Task: estimate the result of a mean-field microkinetic model on optB88-vdW//rev-vdW-DF2 (worse than guessing on published processes) for thermal ALD of CoSi2 on Co/Si-terminated CoSi2(110) using CoH(PF3)4 and then SiH2I2 (doses: 10 Pa for 2 s then 100 Pa for 10 s, with 5 s purges) (remark: this model missed its lab check; growth from the precursor alone may be false; some by-products' volatility is assumed; no growth of CoSi2; that may be false, as this functional puts deposition too far uphill; not yet steady).
Answer: net growth per cycle (GPC) of Co at 300 °C 0.0091 atoms/nm², net growth per cycle (GPC) of Si at 300 °C 0.018 atoms/nm², net growth per cycle (GPC) of Co at 400 °C 0.033 atoms/nm² and net growth per cycle (GPC) of Si at 400 °C 0.067 atoms/nm²